Crystal, Symmetry, Case, Theory, Remark, Result
Zr3Al, #223, -, DFT (r2SCAN), the magnetic order is undecided, net magnetization 0.10 μB per atom
NiTe3(01-12) slab, #164, non-spin-polarized, r2SCAN+rVV10, -, surface energy per unit area 0.37 J/m^2
BaZn2AsN, #63, -, DFT (r2SCAN), -, volume 19.1 Å³ per atom
Ni4ZnGa3, #229, -, DFT (r2SCAN), -, bulk modulus B_0 176 GPa
PbCu16In8B7Se31Br, P1, -, r2SCANh, -, calculated bandgap energy 1.42 eV
LaPr2AlN4, #46, -, r2SCAN+rVV10, -, shear modulus G 60 GPa; elastic modulus 152 GPa
CaPd3O4, #223, -, DFT (r2SCAN), -, E_form -1.35 eV atom⁻¹
ScFe2SiC, #63, -, DFT (r2SCAN), -, D_calc 5.27 g/cm³; decomposition energy ΔE_d (compound minus competing phases) 7 meV/atom; E_coh 5.55 eV atom⁻¹; Fermi-level density of states 0.36 per eV per atom
TlIn7P8, #216, -, r2SCAN+rVV10, -, volume 25.7 Å³ per atom
La2NiBi, #62, -, r2SCAN+rVV10, -, E_form -0.79 eV atom⁻¹
Sr20Ag33, Cm, -, r2SCAN+rVV10, -, shear modulus G 16 GPa; elastic modulus 42 GPa
Ca3SnTe4, #221, -, "the study of doping limits (r2SCAN+rVV10, against HSE06's band edges)", -, n-type pinning energy below the CBM 0.52 eV
TiZnGa2(212) slab, #123, -, r2SCAN+rVV10, -, electron work function 4.33 eV
Ti9Si5Te2, P21/c, -, DFT (r2SCAN), -, bulk modulus B_0 126 GPa
Ti7C6, #148, -, DFT (PBEsol), -, shear modulus G 177 GPa; elastic modulus 421 GPa
Be49C17N10, #8, "neutral vacant N site, N-rich", DFT (r2SCAN), -, formation energy 5.43 eV